Simulation summary

At the Boltzmann equation in r2SCAN+U level, Ba2MnTaO6 (I4/mmm) (remark: without scattering by spins) shows a ratio of κph along the most conductive direction to that along the least conductive (300 K, Boltzmann equation, r²SCAN+U) of 1.45, a lattice thermal conductivity along the least conductive direction at 300 K (BTE, r2SCAN+U) of 5.28 W m⁻¹ K⁻¹ and an average κ_lat (r2SCAN+U, 300 K) of 6.90 W m⁻¹ K⁻¹.
According to Boltzmann equation in r2SCAN+U, MgMnF4 (P21/c) (remark: without scattering by spins) has a ratio of κph along the most conductive direction to that along the least conductive (300 K, Boltzmann equation, r²SCAN+U) of 1.36, a lattice thermal conductivity along the least conductive direction at 300 K (BTE, r2SCAN+U) of 5.82 W m⁻¹ K⁻¹ and an average κ_lat (r2SCAN+U, 300 K) of 6.50 W m⁻¹ K⁻¹.
According to Boltzmann equation in r2SCAN+U, T′-La4Ni3O8 (remark: without scattering by spins) has a ratio of κph along the most conductive direction to that along the least conductive (300 K, Boltzmann equation, r²SCAN+U) of 1.87, a lattice thermal conductivity along the least conductive direction at 300 K (BTE, r2SCAN+U) of 3.25 W m⁻¹ K⁻¹ and an average κ_lat (r2SCAN+U, 300 K) of 5.14 W m⁻¹ K⁻¹.
According to Boltzmann equation in r2SCAN+U, γ-Cu2V2O7 (remark: without scattering by spins) has a ratio of κph along the most conductive direction to that along the least conductive (300 K, Boltzmann equation, r²SCAN+U) of 1.69, a lattice thermal conductivity along the least conductive direction at 300 K (BTE, r2SCAN+U) of 2.22 W m⁻¹ K⁻¹ and an average κ_lat (r2SCAN+U, 300 K) of 2.77 W m⁻¹ K⁻¹.